formula & symmetry & system & functional & remark & result \\
\hline
tetragonal ZnBiNO & P4/nmm & under an applied pressure of 12 GPa & PBEsol & - & volume per atom 12 Å³ per atom \\
cubic HfO2 & Pa-3 & - & MS2 & - & electron effective mass m* 0.66 mₑ \\
orthorhombic Pb3STe2 & Immm & - & PET-OMat-S (machine-learned potential) & without LO-TO splitting & top zone-centre optical mode 157 cm-1 \\
Ti5Ir & C2/m & - & r2SCAN & - & crystal density 7.374 g/cm^3; nearest-neighbor distance averaged over all atoms 2.682 Å; cell length a 10.12 Å; lattice constant b 3.064 Å; unit-cell edge length c 6.664 Å; ∠(a, c) of the conventional cell 109.8 deg \\
monoclinic Ag4SiCO6 & Pm & - & r2SCAN & - & median ħω of optical transitions 6.562 eV \\
cubic BeO2 & Pa-3 & - & HSE12s & - & calculated band gap 7.4 eV \\
orthorhombic Ca2CdO3 & Immm & - & PBEsol & - & compression modulus 123 GPa \\
monoclinic Hf2TeOH2Br2 & Pm & - & SevenNet-l3i5+D3(BJ) (machine-learned potential) & without LO-TO splitting & top zone-centre optical mode 1934 cm-1 \\